{"formula": "YAu9Zn3", "sg": "C2/m", "xc": "r2SCAN", "permittivity at 633 nm (ε1)": -16, "permittivity at 633 nm (ε2)": 14}
{"formula": "Ta2Co2Rh", "sg": "P4/mbm", "xc": "r2SCAN", "permittivity at 633 nm (ε1)": 4.7, "permittivity at 633 nm (ε2)": 24}
{"formula": "La3Pd4Al4", "sg": "Immm", "xc": "r2SCAN", "permittivity at 633 nm (ε1)": -2.8, "permittivity at 633 nm (ε2)": 17}
{"formula": "Fe5Co3", "sg": "P4/mmm", "xc": "r2SCAN", "permittivity at 633 nm (ε1)": -1.8, "permittivity at 633 nm (ε2)": 17}
{"formula": "ZrTi4N6", "sg": "Cmcm", "xc": "r2SCAN", "permittivity at 633 nm (ε1)": 5.7, "permittivity at 633 nm (ε2)": 2.6}
{"formula": "Sr2PtGa2", "sg": "C2/m", "xc": "r2SCAN", "permittivity at 633 nm (ε1)": -8.3, "permittivity at 633 nm (ε2)": 14}
{"formula": "Nb14WRh", "sg": "Cmmm", "xc": "r2SCAN", "permittivity at 633 nm (ε1)": -7.6, "permittivity at 633 nm (ε2)": 25}
{"formula": "MgCrAu6", "sg": "P4/mmm", "xc": "r2SCAN", "permittivity at 633 nm (ε1)": -12, "permittivity at 633 nm (ε2)": 11}